beta-Si₃N₄ (P6₃/m, #176), B_Si-Si_N complex; DFT-HSE06 (remark: B_Si–Si_N(0) can rearrange into a lower defect; B_Si–Si_N can rearrange into a lower defect); binding energy for Fermi level in the middle of the gap (positive if bound): 1.72 eV; binding energy for neutral defects (positive if bound): 4.59 eV
alpha-quartz SiO₂ (P3₂21, #154), N_O-Cuᵢ complex; DFT-HSE06; binding energy for Fermi level at the valence band maximum (positive if bound): -0.52 eV; binding energy for Fermi level in the middle of the gap (positive if bound): 2.32 eV; binding energy for neutral defects (positive if bound): 5.04 eV
BN (F4̄3m, #216), Si_B-V_N complex; PBE0 (remark: v_N can rearrange into a lower defect); binding energy for Si_B⁺¹ + V_N⁺¹ -> (Si_B–V_N)⁺² (positive if bound): 0.52 eV; binding energy for Si_B⁺¹ + V_N⁰ -> (Si_B–V_N)⁺¹ (positive if bound): 2.58 eV; binding energy for Si_B⁺¹ + V_N⁻¹ -> (Si_B–V_N)⁰ (positive if bound): 4.43 eV; binding energy for Si_B⁰ + V_N⁻¹ -> (Si_B–V_N)⁻¹ (positive if bound): 6.29 eV; binding energy for Si_B⁻¹ + V_N⁻¹ -> (Si_B–V_N)⁻² (positive if bound): 7.36 eV
monoclinic HfO₂ (P2₁/c, #14), S_O-Hᵢ complex; PBE0 (remark: a level of S_O–H_i may be missing); binding energy for S_O⁺² + Hᵢ⁺¹ -> (S_O–Hᵢ)⁺³ (positive if bound): -0.02 eV; binding energy for S_O⁰ + Hᵢ⁺¹ -> (S_O–Hᵢ)⁺¹ (positive if bound): 0.37 eV; binding energy for S_O⁰ + Hᵢ⁻¹ -> (S_O–Hᵢ)⁻¹ (positive if bound): 0.37 eV